First-principles data

Ta3V in No. 6 by r²SCAN → crystal density 14.37 g/cc, electronic DOS g(EF) 0.67 per eV per atom
YScF6 in No. 225 by HSE → computed energy band gap 9.4 eV
CuAuTa2Se5 in P21/m by r²SCAN+rVV10 → cell volume per atom 22 A^3/atom
InGe3N5 in No. 29 by r²SCAN → formation energy -0.1 eV/atom
BaVC in No. 25 by r²SCAN → formation energy -0.3 eV/atom
Ba2SrCu3O7 in No. 47, double counting: following, bands: pbesol, kelvin: 600 by PBEsol+DMFT at 600 K, paramagnetic → band gap of the paramagnetic state from DMFT 0.0 eV, DMFT mass enhancement 1/Z 1.31, linear specific-heat coefficient γ (DMFT, per f.u.) 7.5 mJ/(mol K²), maximum persistent local magnetic moment along one axis in the paramagnetic state (DMFT) 0.13 Bohr magnetons, largest instantaneous local magnetic moment along one axis from DMFT 0.84 Bohr magnetons
Sb2SiSe5 in No. 14 by r²SCAN+rVV10 → cell volume per atom 28 A^3/atom
Cs4SiBr3 in No. 217 by a learned potential, on a structure that the potential relaxed and DFT didn't → mean atomic volume of the structure optimised with a machine-learned potential and not with DFT 44.19 A^3/atom, formation energy from a machine-learning potential on its own relaxed structure without DFT relaxation -1.528 eV/atom, MLIP energy above competing phases (MLIP-relaxed structure, no DFT relaxation) 45 meV atom⁻¹
La3AgO5 in No. 214 by r²SCAN → cell volume per atom 19 A^3/atom
MgBe3TiB3P3O18 in P-6c2 by r²SCAN, quasi-harmonic to first order → r2SCAN-calculated average linear thermal expansivity at T = 300 K 0.5 ppm/K, r2SCAN average linear TEC in the range 300–1000 K 2.5 ppm/K, average Grüneisen parameter at 300 K (r2SCAN) 0.12, r2SCAN thermal pressure coefficient at 300 K 0.28 MPa/K, coefficient of thermal expansion αa in the a direction at 300 K calculated with r2SCAN 0.8 ppm/K, linear thermal expansion coefficient along the b axis at 300 K (r2SCAN) 0.8 ppm/K
MgZrFe2Co2 in No. 44 by r²SCAN → largest local moment 2.64 Bohr magnetons, saturation magnetic polarisation Js 0.97 T, Fermi-level spin polarization magnitude 14 %, FM stabilisation energy against the most favourable competing order 116 meV per magnetic atom
MnRhO4 in No. 109 by r²SCAN → maximum altermagnetic splitting ΔE_max 0.39 eV, mean altermagnetic band splitting 0.060 eV, stabilization energy of the best altermagnetic state over the best non-altermagnetic state 1.3 meV per magnetic atom
Ba2NiGe2P5 in No. 2 by the learned potential PET-OMATPES, at its own relaxed structure and not DFT's → mean atomic volume of the MLFF-optimized structure 23.30 A^3/atom, ML-potential energy of formation for structures optimised with the same potential -0.564 eV/atom, machine-learned force field energy above the hull of competing phases at MLFF-optimised geometries 181 meV atom⁻¹
InSi3N5 in Imm2 by r²SCAN → cell volume per atom 12 A^3/atom
Ti2SnO5 in P-1 by r²SCAN+rVV10 → cell volume per atom 13 A^3/atom
Na6NiO4 in Cmc21 by r²SCAN+U (remark: the magnetic order is undecided) → largest local moment 1.60 Bohr magnetons, saturation magnetic polarisation Js 0.16 T, FM stabilisation energy against the most favourable competing order 0.0 meV per magnetic atom